DFT results

According to r²SCAN, β-HfNI has a mean electron mass of 0.90 m_e.
According to r²SCAN, Sr2AlSbO6 (I4/mmm) has a mean electron mass of 0.34 m_e.
According to r²SCAN+rVV10, LuCuTe2 (P21/m) has a mean electron mass of 0.49 m_e.
According to r²SCAN, CdI2 (P42/nmc) has a mean electron mass of 0.28 m_e.
At the r²SCAN+rVV10 level, InSCl (P21/m) shows a mean electron mass of 0.32 m_e.
According to r²SCAN, inverse spinel Mg2SnO4 (Imma) has a mean electron mass of 0.34 m_e.
At the r²SCAN+rVV10 level, YInS2 (R-3m) shows a mean electron mass of 0.98 m_e.
According to r²SCAN, W2Se3S (P-6m2) has a mean electron mass of 0.83 m_e.
At the r²SCAN level, LaIn3O6 (R3) shows a mean electron mass of 0.30 m_e.
According to r²SCAN+D4, Ac2CCl2 (R-3m) has a mean electron mass of 0.68 m_e.
According to r²SCAN, Ra2SnO4 (I4/mmm) has a mean electron mass of 0.33 m_e.
At the r²SCAN level, Lu2CBr2 (P-3m1) shows a mean electron mass of 0.46 m_e.
According to r²SCAN, Ra2PbO4 (I4/mmm) has a mean electron mass of 0.40 m_e.
At the r²SCAN+rVV10 level, CsHgCl3 (I4/mmm) shows a mean electron mass of 0.62 m_e.
At the r²SCAN level, ilmenite-type CaPbO3 (R-3) shows a mean electron mass of 0.40 m_e.
At the r²SCAN level, TlRa2NbO6 (Fm-3m) shows a mean electron mass of 0.33 m_e.